{"compound": "orthorhombic MoPt₂(110) surface", "space_group": "Immm, #71", "system": "11.3 Å thick", "method": "PBEsol", "N(E) within ~0.2 eV of E_F [states/eV per atom]": 0.803}
{"compound": "cubic Tl₂VCl₆", "space_group": "Fm-3m, #225", "method": "SCAN+rVV10", "N(E) within ~0.4 eV of E_F [states/eV per atom]": 0.433, "spin polarization ratio near the Fermi energy [%]": 100, "highest spin moment of any atom [μ_B]": 1.135}
{"compound": "rhombohedral Ti₆Al₇", "space_group": "R-3m, #166", "system": "neutral Al antisite on the Ti site (Al_Ti) (16-fold site), 52-atom supercell", "method": "r2SCAN", "N(E) within ~0.4 eV of E_F [states/eV per atom]": 0.577}
{"compound": "rhombohedral Au₂AgZn₄(10-11) surface", "space_group": "R-3m, #166", "system": "11.1 Å thick", "method": "r2SCAN", "N(E) within ~0.2 eV of E_F [states/eV per atom]": 0.292}
{"compound": "YScZnIn", "space_group": "F-43m", "system": "(110) surface, 7.5 Å film", "method": "LDA", "remark": "doubtful: it includes the strain energy of another functional's geometry", "surface formation energy [J m⁻²]": 1.3}
{"compound": "cubic KRbU₂O₆", "space_group": "Fm-3m, #225", "method": "HSE06", "computed HOMO-LUMO gap [eV]": 3.445, "highest spin moment of any atom [μ_B]": 1.068}
{"compound": "tetragonal NbNi₁₄Zn", "space_group": "P4/mmm, #123", "system": "substitutional Co impurity at the Ni site (Co_Ni) (site 4 of 5), 1 of 28 replaced", "method": "r2SCAN", "unit-cell edge length a [Å]": 5.013, "c [Å]": 7.050, "⟨d⟩ from the doped site to its 12 NNs [Å]": 2.531, "per-atom volume change ΔV/V_0 [%]": 0.240}
{"compound": "GdAlO₃ perovskite(100) surface", "space_group": "Pnma, #62", "system": "5.3 Å thick", "method": "PBEsol+SOC", "surface formation energy [J m⁻²]": 1.5}